Computed values

Task: estimate the r²SCAN result for La2Pd in Pnma, No. 62.
Answer: La–Pd nearest-neighbor distance 2.85 angstrom

Q: What does r²SCAN give for HfZr6In in P4/mmm, No. 123?
A: The Hf–Zr nearest-neighbor distance is 3.16 angstrom, the Zr–In nearest-neighbor distance is 3.16 angstrom and the closest Zr–Zr contact distance is 3.16 angstrom.

Task: estimate the r2SCAN+rVV10 result for RbK(OH)Br in P21/m, No. 11.
Answer: O–H nearest-neighbor distance 0.97 angstrom, K–O nearest-neighbor distance 2.55 angstrom, Rb–O nearest-neighbor distance 2.86 angstrom and H–Br nearest-neighbor distance 3.05 angstrom

Task: estimate the r²SCAN result for CeScSe3 in Cmcm, No. 63.
Answer: Sc–Se nearest-neighbor distance 2.64 angstrom and Ce–Se nearest-neighbor distance 2.94 angstrom

Q: What does r²SCAN give for HfZrFe in C2/m?
A: The Hf–Fe nearest-neighbor distance is 2.57 angstrom and the Zr–Fe nearest-neighbor distance is 2.62 angstrom.

Q: What does r²SCAN give for CoNi2Rh in Pmm2, No. 25?
A: The Co–Ni nearest-neighbor distance is 2.42 angstrom, the closest Ni–Ni contact distance is 2.49 angstrom and the Ni–Rh nearest-neighbor distance is 2.56 angstrom.

Task: estimate the r²SCAN result for Sc6NiCu5 in Cmmm, No. 65.
Answer: Sc–Ni nearest-neighbor distance 2.76 angstrom and Sc–Cu nearest-neighbor distance 2.77 angstrom

Task: estimate the r²SCAN result for Cu2HfIn in Fm-3m, No. 225.
Answer: Cu–Hf nearest-neighbor distance 2.75 angstrom and Cu–In nearest-neighbor distance 2.75 angstrom

Task: estimate the r2SCAN+U result for Sr2MnSbO6 in I4/m, No. 87.
Answer: Mn–O nearest-neighbor distance 1.93 angstrom, Sb–O nearest-neighbor distance 1.96 angstrom and Sr–O nearest-neighbor distance 2.62 angstrom

Q: What does r2SCAN+rVV10 give for Na2CaI2Br2 in C2/m?
A: The Na–Br nearest-neighbor distance is 2.96 angstrom, the Ca–Br nearest-neighbor distance is 2.97 angstrom and the Ca–I nearest-neighbor distance is 3.04 angstrom.

Task: estimate the r²SCAN result for NiPd3Zn in C2/c, No. 15.
Answer: Ni–Pd nearest-neighbor distance 2.59 angstrom and Pd–Zn nearest-neighbor distance 2.60 angstrom

Q: What does r2SCAN+U give for CuNiCoO4 in Imma, No. 74?
A: The Co–O nearest-neighbor distance is 1.90 angstrom, the Cu–O nearest-neighbor distance is 1.92 angstrom and the Ni–O nearest-neighbor distance is 1.95 angstrom.

Task: estimate the r²SCAN result for MgV4Rh5 in P4/mmm, No. 123.
Answer: V–Rh nearest-neighbor distance 2.55 angstrom and Mg–Rh nearest-neighbor distance 2.76 angstrom

Task: estimate the r2SCAN+rVV10 result for Cd2TeS in P3m1, No. 156.
Answer: Cd–S nearest-neighbor distance 2.53 angstrom and Cd–Te nearest-neighbor distance 2.77 angstrom

Task: estimate the r2SCAN+rVV10 result for InIBr2 in P-1, No. 2.
Answer: In–Br nearest-neighbor distance 2.71 angstrom and In–I nearest-neighbor distance 2.89 angstrom

Q: What does r2SCAN+rVV10 give for C10H16O3 in P21, No. 4?
A: The C–H nearest-neighbor distance is 1.09 angstrom and the C–O nearest-neighbor distance is 1.21 angstrom.

Q: What does r²SCAN give for CuZn3Al12 in P4/mmm, No. 123?
A: The closest Al–Al contact distance is 2.74 angstrom, the Cu–Al nearest-neighbor distance is 2.74 angstrom and the Zn–Al nearest-neighbor distance is 2.80 angstrom.

Task: estimate the r²SCAN result for NiIr4 in I4/m, No. 87.
Answer: closest Ir–Ir contact distance 2.66 angstrom and Ni–Ir nearest-neighbor distance 2.67 angstrom

Q: What does r2SCAN+rVV10 give for Rb3KTe2 in P-4m2, No. 115?
A: The K–Te nearest-neighbor distance is 3.61 angstrom and the Rb–Te nearest-neighbor distance is 3.61 angstrom.

Task: estimate the r2SCAN+rVV10 result for Ba6AsSe3S2 in C2/m, No. 12.
Answer: Ba–S nearest-neighbor distance 3.21 angstrom, Ba–Se nearest-neighbor distance 3.23 angstrom and Ba–As nearest-neighbor distance 3.32 angstrom

Task: estimate the r²SCAN result for Y2Zr2O7 in P21.
Answer: Zr–O nearest-neighbor distance 1.97 angstrom and Y–O nearest-neighbor distance 2.21 angstrom

Q: What does r²SCAN give for Li2AgTiF8 in Cmmm?
A: The Ti–F nearest-neighbor distance is 1.85 angstrom, the Li–F nearest-neighbor distance is 1.99 angstrom and the Ag–F nearest-neighbor distance is 2.02 angstrom.

Q: What does r2SCAN+rVV10 give for KSr2SbBr8 in P2/m, No. 10?
A: The Sb–Br nearest-neighbor distance is 2.80 angstrom, the Sr–Br nearest-neighbor distance is 2.98 angstrom and the K–Br nearest-neighbor distance is 3.10 angstrom.

Task: estimate the r²SCAN result for Tl4CdPu3O12 in Im-3m, No. 229.
Answer: Pu–O nearest-neighbor distance 1.93 angstrom, Cd–O nearest-neighbor distance 2.36 angstrom and Tl–O nearest-neighbor distance 3.03 angstrom